DFT results

DD-r2SCAN predicts that P replacing C neighboring Sc replacing Si (P(C)–Sc(Si)) in 4H-SiC (on the quasi-cubic site of C and the quasi-cubic site of Si, net spin 1 μB at charge +1 and 0 μB at charge 0) (remark: such barriers missed their lab check, and real ones can be far lower) has a Marcus capture barrier (hole capture at charge 0) of 0.00 eV.
DD-r2SCAN gives a Sb-site vacancy (V(Sb)) in zinc-blende GaSb (N↑ − N↓ equivalent to 1 μB at q = 0 and 0 μB at q = -1) (remark: one charge is never the lowest (negative U); the same atoms are lower as another defect; one vibration describes it poorly; from an extrapolated curve; such barriers missed their lab check, and real ones can be far lower) a Marcus capture barrier (electron capture at charge 0) of 0.00 eV, a classical capture barrier from the configuration-coordinate curves (hole capture at charge -1) of 0.01 eV and a Marcus capture barrier (hole capture at charge -1) of 0.00 eV.
HISS gives Na replacing Ga (Na(Ga)) in monoclinic Ga2O3 (Ga site type: 6 × O at mean 2.00 Å, spin polarization 1 μB at q = +1 and 0 μB at q = 0) (remark: the host also self-traps holes; such barriers missed their lab check, and real ones can be far lower) a Marcus capture barrier (hole capture at charge 0) of 0.00 eV.
DFT (r2SCAN) predicts that a substitutional Ir impurity (Ir(C)) in diamond (C) (N↑ − N↓ equivalent to 1 μB at q = 0 and 0 μB at q = -1) (remark: such barriers missed their lab check, and real ones can be far lower) has a Marcus capture barrier (electron capture at charge 0) of 0.09 eV.
DD-r2SCAN gives Ir replacing In (Ir(In)) in bixbyite In2O3 (In site type: 6 × O at mean 2.18 Å, spin polarization 1 μB at q = +1 and 0 μB at q = 0) (remark: the carrier changes its orbital on the way; the host also self-traps holes; such barriers missed their lab check, and real ones can be far lower) a Marcus capture barrier (hole capture at charge 0) of 1.15 eV.
DD-r2SCAN gives S replacing O neighboring Sn replacing Si (S(O)–Sn(Si)) in α-quartz SiO2 (spin-polarized, total moment 0 μB at charge state +2 and 1 μB at charge state +1, not the lowest-energy structure but a metastable one at charge state +2) (remark: it has rearranged away from the named sites; one charge is never the lowest (negative U); a lower electronic state was found; one vibration describes it poorly; the carrier changes its orbital on the way; such barriers missed their lab check, and real ones can be far lower) a Marcus capture barrier (electron capture at charge +2) of 1.90 eV, a classical capture barrier from the configuration-coordinate curves (hole capture at charge +1) of 0.60 eV and a Marcus capture barrier (hole capture at charge +1) of 0.20 eV.
HISS predicts that an O-site vacancy (V(O)) in zircon (ZrSiO4) (N↑ − N↓ equivalent to 0 μB at q = +2 and 1 μB at q = +1) (remark: one charge is never the lowest (negative U); other motions may carry the capture; one vibration describes it poorly; such barriers missed their lab check, and real ones can be far lower) has a Marcus capture barrier (electron capture at charge +2) of 0.05 eV.
hybrid DFT (HSE06) gives a substitutional Zn impurity neighboring an O interstitial (Zn(Si)–O(i)) in diamond cubic Si (spin-polarized, total moment 0 μB at charge state 0 and 1 μB at charge state -1, not the lowest-energy structure but a metastable one at charge state 0) (remark: such barriers missed their lab check, and real ones can be far lower) a Marcus capture barrier (electron capture at charge 0) of 0.00 eV and a Marcus capture barrier (hole capture at charge -1) of 0.11 eV.
DD-r2SCAN gives an O self-interstitial (O(i)) in ordered Hf0.5Zr0.5O2 in Pc (N↑ − N↓ equivalent to 1 μB at q = -1 and 0 μB at q = -2) (remark: one charge is never the lowest (negative U); the host also self-traps holes; such barriers missed their lab check, and real ones can be far lower) a Marcus capture barrier (hole capture at charge -2) of 0.02 eV.
HISS gives W replacing Hf neighboring a Hf-site vacancy (W(Hf)–V(Hf)) in monoclinic HfO2 in P2_1/c (spin-polarized, total moment 1 μB at charge state +1 and 0 μB at charge state 0, not the lowest-energy structure but a metastable one at charge state 0) (remark: one charge is never the lowest (negative U); the host also self-traps holes; such barriers missed their lab check, and real ones can be far lower) a Marcus capture barrier (hole capture at charge 0) of 0.06 eV.
DD-r2SCAN gives Ta on Al's site in wurtzite AlN in P63mc (net spin 2 μB at charge 0 and 3 μB at charge -1) (remark: the carrier changes its orbital on the way; such barriers missed their lab check, and real ones can be far lower) a Marcus capture barrier (electron capture at charge 0) of 0.00 eV.
DFT (r2SCAN) predicts that a Fe interstitial (Fe(i)) in zinc-blende GaAs (spin-polarized, total moment 4 μB at charge state +2 and 3 μB at charge state +1, not the lowest-energy structure but a metastable one at charge state +2) (remark: one charge would lose its carrier to a band; from an extrapolated curve; such barriers missed their lab check, and real ones can be far lower) has a Marcus capture barrier (electron capture at charge +2) of 2.10 eV, a classical capture barrier from the configuration-coordinate curves (hole capture at charge +1) of 0.22 eV and a Marcus capture barrier (hole capture at charge +1) of 0.22 eV.
HISS gives Cr replacing Ti (Cr(Ti)) in anatase TiO2 (N↑ − N↓ equivalent to 2 μB at q = +2 and 1 μB at q = +1) (remark: the same atoms are lower as another defect; the spin is unsure; other motions may carry the capture; such barriers missed their lab check, and real ones can be far lower) a Marcus capture barrier (electron capture at charge +2) of 0.47 eV.
HISS gives Ir replacing Ga (Ir(Ga)) in cubic GaP (spin-polarized, total moment 0 μB at charge state 0 and 1 μB at charge state -1, not the lowest-energy structure but a metastable one at charge state -1) (remark: the spin is unsure; such barriers missed their lab check, and real ones can be far lower) a Marcus capture barrier (electron capture at charge 0) of 1.31 eV and a Marcus capture barrier (hole capture at charge -1) of 2.07 eV.
DD-r2SCAN predicts that Be replacing Ga neighboring a Ga-site vacancy (Be(Ga)–V(Ga)) in wurtzite GaN in P6_3mc (N↑ − N↓ equivalent to 2 μB at q = 0 and 3 μB at q = -1) (remark: the same atoms are lower as another defect; may be a broken-symmetry spin state; the spin is unsure; the carrier's state changes on the way, so the curve is extrapolated; the carrier changes its orbital on the way; such barriers missed their lab check, and real ones can be far lower) has a Marcus capture barrier (electron capture at charge 0) of 1.42 eV.